Calculated properties

At the DFT (r2SCAN) level, MnHfN2 (P2/c) shows a ρ_calc of 9.46 g/cm3 and a cohesive energy of the solid of 6.08 eV/atom.
At the r²SCAN+U level, CoAlCl5 (cobalt aluminum chloride) (C2/c) shows a max. atomic moment of 2.66 μ_B, a magnetic polarization J of 0.00 T and an energy by which FM order is favored over the best competing order of -11 meV per magnetic atom.
According to r²SCANh, CuLa3SiS7 (P6_3) has a mean atomic volume of 22.6 Å³ per atom.
At the hybrid DFT (HSE06) level, Zn3Cs2TeS3 (Cc) shows a calculated E_gap of 3.64 eV.
According to DFT (PBE), RbInSe2 (rubidium indium selenide) (I4/mcm) has a magnetic moment of 0.00 μB/atom.
According to DFT (r2SCAN), Ti3MoB6 (titanium molybdenum boride) (Amm2) has a ρ_calc of 5.49 g/cm3, a formation energy ΔEcp relative to the most competing phases of 11 meV per atom, a cohesive energy of the solid of 6.69 eV/atom and a DOS at the Fermi level of 0.10 per eV per atom.
According to r²SCAN+U, AcBiNi2O6 (actinium bismuth nickel oxide) (R3) has a mean atomic volume of 12.6 Å³ per atom.
According to r²SCAN+U, NiFeF6 (nickel iron fluoride) (P4/m) has a formation energy per atom of -2.20 eV/atom.
According to DFT (r2SCAN), LiSrAlAs2 (lithium strontium aluminum arsenide) (P2/m) has a formation energy per atom of -1.05 eV/atom.
According to r²SCAN+rVV10, PbCN2 (R3) has a formation energy per atom of 0.06 eV/atom.
According to r²SCAN+rVV10, Y2OCl4 (P21/m) has a mean atomic volume of 21.1 Å³ per atom.
At the a test of r²SCAN+U's magnetic order (no splitting calculated) level, CoNbO4 (cobalt niobium oxide) (I4_1md) shows a mean AM spin splitting at the HSE06 level of 0.000 eV.
At the DFT (r2SCAN) level, Rh4FeSc2SiB2 (P4/mbm) shows a mean atomic volume of 12.3 Å³ per atom.
At the DFT (r2SCAN) level, Cr3ZnC (chromium zinc carbide) (R-3m) shows a mean atomic volume of 12.5 Å³ per atom.
According to DFT (r2SCAN), TaCrGe (tantalum chromium germanide) (P-62m) has a shear modulus of 92.9 GPa and a modulus of elasticity of 233 GPa.
At the DFT (PBE) level, SrNiO2 (strontium nickel oxide) (Cmcm) shows a magnetic moment of 0.12 μB/atom.